{"formula": "MnFe14Si (manganese iron silicide)", "sg": "Cmmm", "case": "(111) face", "xc": "DFT-r2SCAN", "specific surface energy [J/m2]": 2.36}
{"formula": "HgLiAsO4", "sg": "I-4", "xc": "optB86b-vdW", "theoretical energy band gap [eV]": 1.73}
{"formula": "SrNiIn4 intermetallic", "sg": "Pmma", "xc": "DFT-r2SCAN", "V/N [Å^3/atom]": 23.9}
{"formula": "Fe9Co7 intermetallic", "sg": "Pm-3m", "xc": "DFT-r2SCAN", "D_calc [g/cc]": 8.35, "signed distance to the hull of all other phases (positive above) [meV atom⁻¹]": -5, "cohesion energy [eV/atom]": 4.89, "DOS(EF) [per eV per atom]": 0.21}